Computed values

Task: estimate the DFT-LDA result for polar orthorhombic (Pca21) ZrO2 with Y on 12.5% of the cation sites and F on 6.25% of the anion sites (stress-free, one quasi-random Zr28Y4O60F4 cell, uniform polarization reversal with the polar and spacer layers swapping roles) (remark: not checked against measurements).
Answer: barrier height for polarization switching 79.7 meV per formula unit, energy difference between the reversed and initial states at fixed dopant positions 67.7 meV per formula unit and c-axis spontaneous polarization, half the polarization change on switching 50.9 μC/cm²

Task: estimate the ωB97M-V//ωB97X-D3(BJ) result for gaseous V(NEtMe)3 (name: tris(ethylmethylamido)vanadium).
Answer: V 3d character of the excess-electron orbital in the relaxed anion 79 %, V 4s character of the excess-electron orbital in the relaxed anion 17 % and excess-electron orbital RMS radius (optimised anion) 1.4 Å

Task: estimate the scalar-relativistic CCSD(T) result for the isolated neutral Rh–Rh diatomic system (lowest-lying state found, measured from the free-atom dissociation limit) (remark: not checked against measurements).
Answer: interatomic potential at 1 Å 192.2 eV, interatomic potential at 1.1 Å 116.3 eV, interatomic potential at 1.2 Å 70.53 eV, interatomic potential at 1.3 Å 42.56 eV, interatomic potential at 1.4 Å 25.21 eV and interatomic potential at 1.5 Å 14.11 eV

Q: What does LAK on r²SCAN geometries give for an O atom (neighbours Ga at 1.87 Å (which has 5 O), Zn at 1.96 Å (4 O), In at 2.11 Å (5 O); H at 2.25 Å; 2.25 Å from the defect) at interstitial H (charge 0; as H on metal; nearest metals Zn at 1.9 Å, In at 2.2 Å, Ga at 2.2 Å, Ga at 3.1 Å and Ga at 3.3 Å) in a-In–Ga–Zn–O with cation ratio In:Ga:Zn = 1:3:2 (remark: a learned potential made the glass; the structure isn't a minimum in HSE06; this form is never the stable one in HSE06)?
A: The s-projected atomic spin population (PAW sphere) is 0.005 electrons and the p-projected spin density integrated over the atomic PAW sphere is 0.166 electrons.